When Cd5STe4 (I-4) (+3.38% shear strain between [001] and [110]) is calculated with r2SCAN, the lowest ω_opt(Γ) (< 0 if imaginary) is 41.29 1/cm.